DFT results

GaAs:Cl (F-43m, N_Cl = 6.9×10²⁰ cm⁻³, 3.12% of As sites), periodic array of neutral dopants, at the undoped r2SCAN lattice, site symmetry mm2, no spin-orbit coupling | LAK on r2SCAN geometries (remark: not checked against measurements; one dopant per cell can't show mixed charge states) | number of free carriers per dopant in the host's bands 0.00
Se-substituted 4H-SiC (P63mc, dopant concentration 7.6×10²⁰ cm⁻³, 1.56% of Si positions), periodic array of neutral dopants, site beside 4 C (quasi-cubic), at the undoped r2SCAN lattice, site symmetry 3m, no spin-orbit coupling | LAK on r2SCAN geometries (remark: not checked against measurements; another form is close in energy, and other methods may prefer it; one dopant per cell can't show mixed charge states) | number of free carriers per dopant in the host's bands 0.00
2H-phase MoTe2 (P63/mmc) with 4.17% Sn-for-Mo substitution (dopant concentration 5.4×10²⁰ cm⁻³), bulk layered crystal, periodic array of neutral dopants, at the undoped r2SCAN+rVV10 lattice, no spin-orbit coupling | r2SCAN on r2SCAN+rVV10 geometries (remark: not checked against measurements; one dopant per cell can't show mixed charge states) | number of free carriers per dopant in the host's bands 0.00
Zn2SnO4 (P4122) with 12.5% Si substitution for Sn (1.5×10²¹ cm⁻³), periodic array of neutral dopants, at the undoped r2SCAN lattice, no spin-orbit coupling | LAK on r2SCAN geometries (remark: not checked against measurements) | number of free carriers per dopant in the host's bands 0.00